First-principles data

- LaAuZnP2 in Cm: r2SCAN density 7.42 g/cm³, energy above competing phases 36 meV/atom, cohesive energy 3.97 eV/atom, states at Fermi level 0.02 per eV per atom
- B1 niobium(II) oxide, ISPIN = 1: r2SCAN density 8.20 g/cm³, cohesive energy 6.02 eV/atom, states at Fermi level 0.683 per eV per atom; vs measured: NbO (Pm-3m): density = 7.3 g/cm³ (X-ray), cohesive energy = 7.3 eV per atom (heat of atomization of crystalline solid)
- palladium(II) selenate in C2/c: optB86b-vdW density 4.61 g/cm³, energy above competing phases 152 meV/atom
- Ti4CN in Imma: PBEsol density 4.80 g/cm³, energy above competing phases 34 meV/atom, states at Fermi level 0.84 per eV per atom